Calculated properties

Formula	System	Theory	Remark	log base 10 of the number of barrier crossings per second per open site from the gas at 25 °C and 1 Torr	log base 10 of the number of barrier crossings per second per open site from the gas at 250 °C and 1 Torr	log base 10 of the number of barrier crossings per second per open site from the gas at 600 °C and 1 Torr
α-cristobalite SiO2(101) with 4.9 single silanols per nm²	etch step (*O)2SiF2 + H2(g) → (*O)SiHF2 + *OH (H2 breaking the Si-O back bond; once the site has reacted with 1 HF), 1.63 nm² cell	transition-state theory on HSE06-D3(BJ)//r2SCAN+rVV10	r2SCAN+rVV10 missed its lab check on barriers	-35.3	-18.8	-10.1